DFT results

DFT-r2SCAN run on diamond (110)/MoP interface finished: interface energy E_int = 4.51 J m⁻²
r2SCAN+rVV10 run on Se (10-10) with a ZrNi3 (10-10) overlayer (remark: this method failed a lab check: work of separation) finished: work per unit area to separate the interface into two free surfaces = 2.95 J m⁻²
r2SCAN+rVV10 with HSE06 band edges run on Sn (100) in contact with Zr-ended CaZrO3 (010) finished: barrier height ΦBn = 1.93 eV
HSE06+SOC run on InAlAs (In content 75%)/InP heterojunction grown on InP(001) finished: conduction-band offset (InP minus In0.75Al0.25As) = 0.122 eV, valence-band offset (In0.75Al0.25As minus InP) = 0.384 eV, theoretical energy gap of In0.75Al0.25As = 0.878 eV, theoretical energy gap of InP = 1.384 eV